Calculated properties

## triclinic Ti2ON2 in P1
r2SCAN results
nearest neighbours (Ti–N): 1.90 Å
nearest neighbours (Ti–O): 1.97 Å

## tetragonal Ag2GaSbSe4 in I-4
r2SCAN+rVV10 results
nearest neighbours (Ga–Se): 2.41 Å
nearest neighbours (Ag–Se): 2.63 Å
nearest neighbours (Sb–Se): 2.77 Å

## Eu(SO4)(OH) in P21/c
r2SCAN results
nearest neighbours (H–O): 0.97 Å
nearest neighbours (S–O): 1.46 Å
nearest neighbours (Eu–O): 2.34 Å

## monoclinic Ta6Mo in C2/m
r2SCAN results
nearest neighbours (Ta–Mo): 2.76 Å
nearest neighbours (Ta–Ta): 2.81 Å

## monoclinic Pt11In5 in P2/m
r2SCAN results
nearest neighbours (Pt–In): 2.73 Å
nearest neighbours (Pt–Pt): 2.81 Å

## cubic Er3Ni6Si2 in Im-3m
r2SCAN results
nearest neighbours (Ni–Si): 2.38 Å
nearest neighbours (Er–Ni): 2.77 Å

## orthorhombic LaBe3As3 in Pnma
r2SCAN results
nearest neighbours (Be–As): 2.27 Å
nearest neighbours (La–As): 3.04 Å

## trigonal KNpMoO6 in P-31c
r2SCAN results
nearest neighbours (Mo–O): 1.95 Å
nearest neighbours (Np–O): 2.09 Å
nearest neighbours (K–O): 2.76 Å

## tetragonal WFe2Pt3 in P4/mmm
r2SCAN results
nearest neighbours (Fe–Pt): 2.68 Å
nearest neighbours (W–W): 2.73 Å

## orthorhombic ScTi3 in Pmmn
r2SCAN results
nearest neighbours (Ti–Ti): 2.91 Å
nearest neighbours (Sc–Ti): 2.99 Å

## Mg3NiIr2In3 in P-62m
r2SCAN results
nearest neighbours (Ni–In): 2.62 Å
nearest neighbours (Ir–In): 2.77 Å
nearest neighbours (Mg–Ir): 2.82 Å

## tetragonal HfZrON2 in I4mm
r2SCAN results
nearest neighbours (Hf–O): 1.94 Å
nearest neighbours (Zr–O): 1.96 Å
nearest neighbours (Hf–N): 2.14 Å

## RbNp(PO4)2 in P-3
r2SCAN results
nearest neighbours (P–O): 1.48 Å
nearest neighbours (Np–O): 2.14 Å
nearest neighbours (Rb–O): 3.11 Å

## tetragonal Pd4AuGaP in P4/mmm
r2SCAN results
nearest neighbours (Pd–P): 2.42 Å
nearest neighbours (Au–Ga): 2.78 Å

## KNdS2 in R-3m
r2SCAN+rVV10 results
nearest neighbours (Nd–S): 2.86 Å
nearest neighbours (K–S): 3.20 Å

## La3Ga in Pm-3m
r2SCAN results
nearest neighbours (La–Ga): 3.49 Å
nearest neighbours (La–La): 3.49 Å